tetragonal dinickel boride in I4/mcm, (101)-oriented surface, d_slab = 4.8 Å by PBE (remark: doubtful: it includes the strain energy of another functional's geometry) → surface energy σ 2.20 J/m2
alpha-quartz silicon dioxide in P3221, (0001)-oriented surface, d_slab = 9.1 Å by PBE+D3(BJ) → ionization potential (IP) 8.35 eV [measured: SiO2 (amorphous): ionisation energy 9.4 eV]